1. WN (P63/mmc), Nb substituting for W (site 2 of 2), 1 in 16: SevenNet-0 (machine-learned potential) ΔE_sub -1.0 eV